- SnGeS₂ (#31): rev-vdW-DF2 (remark: doubtful) effective mass of electrons 0.27 mₑ